Calculated properties

Ba3Hf2MoO9 (barium hafnium molybdenum oxide) (C2/m)
functional: r2SCAN+U
total magnetic moment per atom: 0.00 μB per atom

CsBeVO4 (cesium beryllium vanadium oxide) (Pnma)
functional: r2SCAN shifted to the HSE06 gap
a-axis refractive index at 589 nm: 1.88
refractive index at 589 nm for light polarized along b: 1.87
refractive index along the c axis at 589 nm: 1.88

IrPdGe2 (iridium palladium germanide) (Pmn2_1)
functional: r2SCAN
cell volume per atom: 15.8 Å^3/atom

La-Y-Sc compound LaY2Sc2 (P4/mbm)
functional: r2SCAN
lightness (L*): 82
redness (a*): -2
color parameter b*: 1
C*ab: 2

Na2(NH3)H2 (Cm)
functional: r2SCAN+rVV10
energy above the hull (EAH): 60 meV atom⁻¹
cohesive energy: 2.62 eV per atom
ρ: 1.14 g/cm^3

TlMgMnCl5 (thallium magnesium manganese chloride) (C2/c)
functional: r2SCAN+U+rVV10
modulus of the Mn atomic spin moment with SO coupling: 4.34 μB

EuMgZnAs2 (europium magnesium zinc arsenide) (P3m1)
functional: HSE06
calculated minimum vertical gap between the valence and conduction bands: 0.96 eV

KMn(CN)3 (P2_1/c)
functional: r2SCAN
second-order elastic constant C11: 38.6 GPa
second-order elastic constant C12: 28.1 GPa
second-order elastic constant C13: 8.8 GPa
second-order elastic constant C22: 48.2 GPa
second-order elastic constant C23: 9.0 GPa
second-order elastic constant C33: 61.6 GPa

KMgCl3 (P4/mbm)
functional: r2SCAN
average Bader volume of K: 21.4 Å³
average Bader volume of Mg: 5.5 Å³
average Bader volume of Cl: 31.3 Å³

LiGaCl4 (lithium gallium chloride) (I-4)
functional: r2SCAN+rVV10
conduction-band effective mass parallel to the ab plane: 0.65 m₀
electron effective mass along [001]: 0.76 m₀

LaAuGa4 (P21/m)
functional: r2SCAN
PDOS(EF) of lanthanum 5d orbitals per eV per atom of La: 0.47
PDOS(EF) of lanthanum 4f orbitals per eV per atom of La: 0.14
PDOS(EF) of gold 5d orbitals per eV per atom of Au: 0.099
PDOS(EF) of gallium 4s orbitals per eV per atom of Ga: 0.095
PDOS(EF) of gallium 4p orbitals per eV per atom of Ga: 0.24

Mg2MnSc3S8 (magnesium manganese scandium sulfide) (C2/m)
functional: r2SCAN
conduction-band effective mass: 0.74 m₀